Computed values

| crystal | symmetry | system | expt. | functional | remark | result |
|---|---|---|---|---|---|---|
| GaInNAs (11-20) surface | R3m | 5.4 Å film | - | r2SCAN meta-GGA | - | ionization energy 4.9 eV |
| FeCoNi2B2 | Fmm2 | (110) surface, 3.6 Å film | - | GGA-PBEsol | - | work function 4.6 eV |
| CrTiB | P-62m | - | - | GGA-PBEsol | - | density of states within about 0.4 eV of the Fermi level 0.805 states/eV per atom; spin polarisation near the Fermi level 20.85 %; largest spin moment on one atom 0.755 μB |
| face-centered cubic Ir (110) surface | - | 4.1 Å film | - | GGA-PBE | - | mean distance to the nearest neighbour 2.574 Å; distance between the film's outermost nuclei 2.519 Å; shortest distance between two atoms 2.519 Å |
| ZnHgCdTe3 | P3m1 | neutral vacant Te site (next to 3 Hg and 1 Zn), 24-atom cell, from the pure elements | - | GGA-PBEsol | - | formation energy 1.6 eV |
| NiPS3 | - | 2D sheet | - | DFT-LDA | doubtful | work function 5.2 eV |
| Cu3Ti-type SnCu3 (100) surface | - | 4.3 Å film | - | GGA-PBEsol | - | density of states within about 0.2 eV of the Fermi level 0.512 states/eV per atom |
| W2NbS3Se3 | Cm | - | - | r²SCAN+D3(BJ)-ATM | doubtful: it includes the strain energy of another functional's geometry | formation energy -0.9 eV per atom |
| FeCo4 | C2/m | (100) surface, 10.7 Å film | - | GGA-PBE | - | work function 4.2 eV |
| CdZnHg2Te4 | I-42m | - | - | GGA-PBE | - | bulk modulus 43 GPa |
| zinc blende GaSb (110) surface | - | 12.8 Å film | electron affinity 4.06 eV (single crystal, (110) face, photoelectric threshold minus gap) | DFT-LDA | - | electron affinity 4.3 eV |
| InScN2 (11-20) surface | P3m1 | 7.1 Å film | - | optB88-vdW | - | ionization energy 4.9 eV |
| HfNi2Si2 | I4/mmm | (100) surface, 7.4 Å film | - | GGA-PBE | - | density of states within about 0.2 eV of the Fermi level 0.819 states/eV per atom |
| GaBN2 | P3m1 | (11-20) surface, 7.2 Å film | - | r²SCAN+rVV10 | - | ionization energy 5.4 eV |
| In3Ga3Se5Te | Cm | sheet, 1 layer | - | r²SCAN+D3(BJ) | - | electron effective mass 0.21 electron masses |
| SrBaSi12 | Amm2 | - | - | PET-MAD-S 1.6 (machine-learned potential) | - | bulk modulus 71 GPa |